Computed values

formula; symmetry; case; method; strain normal to the (11-20) plane [%]
ordered Sn0.8Ge0.2S0.2Te0.8; R3m, rhombohedral; +3% biaxial strain in the (11-20) plane; DFT-PBE; -1.702
TaScC2; P6_3/mmc, hexagonal; -1% biaxial strain in the (11-20) plane; DFT-PBE; 0.629
high quartz (SiO2); -; -1.2% biaxial strain in the (11-20) plane; DFT-PBEsol; 1.254
paraelectric LiNbO3; R-3c; +0.5% biaxial strain in the (11-20) plane; DFT-PBE; -0.291
GaInO3; R3c, rhombohedral; +3% biaxial strain in the (11-20) plane; DFT-PBE; -2.320
ordered Ga0.5Al0.5P; R3m, rhombohedral; +2% biaxial strain in the (11-20) plane; DFT-PBE; -1.001
Cr2Te3; R-3, rhombohedral; +0.5% biaxial strain in the (11-20) plane; DFT-PBEsol; -0.354
InGaNAs; R3m; -2% biaxial strain in the (11-20) plane; DFT-PBEsol; 3.059
ordered Si0.5Ge0.5; P3m1, trigonal; +1.5% biaxial strain in the (11-20) plane; DFT-PBEsol; -0.676
HfZr3C3N; R3m; +0.8% biaxial strain in the (11-20) plane; DFT-PBEsol; -0.401
HfTi2CN2; P3m1, trigonal; -3% biaxial strain in the (11-20) plane; DFT-PBEsol; 1.876
Pt2Si3C3Sn2; P3m1, trigonal; +1.2% biaxial strain in the (11-20) plane; rVV10; -1.172
MgGeO3; R32, rhombohedral; -0.8% biaxial strain in the (11-20) plane; DFT (r2SCAN); 0.562
Sn4InAu3; P-3m1, trigonal; -0.75% biaxial strain in the (11-20) plane; DFT-PBEsol; 0.952
BaSr2Ti2SnO9; P3m1; +1% biaxial strain in the (11-20) plane; DFT-PBE; -0.586
Sn2Cu2CeLa; P-3m1, trigonal; -1.5% biaxial strain in the (11-20) plane; DFT-PBE; 0.979